Computed values

1. beta-Ge3N4 (space group P63/m), neutral N vacancy (site 2 of 2), 28-atom cell: PBE (remark: doubtful) net magnetic moment of the simulation cell (spin only) 0.481 μB, largest on-site spin moment 0.031 μB
2. HfTiS4 (space group P-3m1), Nb substituting for Ti, 1 in 4: rev-vdW-DF2 (remark: doubtful) net magnetic moment of the simulation cell (spin only) 0.109 μB, largest on-site spin moment 0.032 μB
3. chalcopyrite-type NaPN2, Si-for-P substitution, 1 of 8 replaced: PBEsol net magnetic moment of the simulation cell (spin only) 0.993 μB, largest on-site spin moment 0.084 μB
4. wurtzite indium(III) nitride, neutral missing In atom, supercell of 36 atoms: PBE net magnetic moment of the simulation cell (spin only) 3.074 μB, largest on-site spin moment 0.556 μB
5. Ga2TeSe (space group P3m1, #156), Br-for-Se substitution (site 3 of 4), 1 of 12 replaced: PBE+D3(BJ) (remark: doubtful) net magnetic moment of the simulation cell (spin only) 0.121 μB, largest on-site spin moment 0.009 μB
6. gallium aluminum antimonide (GaAlSb2) (space group R3m, #160), Ti-for-Al substitution, 1 of 7 replaced: PBE net magnetic moment of the simulation cell (spin only) 0.998 μB, largest on-site spin moment 0.693 μB
7. SiPBr (space group Ima2, #46), S-for-Br substitution, 1 of 10 replaced: PBE+D4 net magnetic moment of the simulation cell (spin only) 0.999 μB, largest on-site spin moment 0.239 μB
8. enargite-type copper thiophosphate, neutral antisite S on the Cu sublattice (site 2 of 2), supercell of 32 atoms: PBE net magnetic moment of the simulation cell (spin only) 0.998 μB, largest on-site spin moment 0.227 μB
9. indium aluminum oxide (InAl3O6) (space group R3, #146), N-for-O substitution (4-fold site), x_N = 8.33%: PBEsol net magnetic moment of the simulation cell (spin only) 1 μB, largest on-site spin moment 0.543 μB
10. β-silicon nitride, neutral native N interstitial, supercell of 28 atoms: PBE+D3 net magnetic moment of the simulation cell (spin only) 1 μB, largest on-site spin moment 0.200 μB
11. alpha-cadmium sulphate (space group Pmn21, #31), In-for-Cd substitution, 1 of 4 replaced: AM05+U (remark: doubtful) net magnetic moment of the simulation cell (spin only) 0.331 μB, largest on-site spin moment 0.150 μB
12. Al2PAs (space group P3m1, #156), neutral H in an interstitial position, supercell of 48 atoms: AM05 (remark: doubtful) net magnetic moment of the simulation cell (spin only) 0.110 μB, largest on-site spin moment 0.004 μB